Computed values

We ran PBEsol on La1 Li2 Lu1 Te4 (space group P2/m, monoclinic) and found that its formation energy from the elements is -1.28 eV atom⁻¹.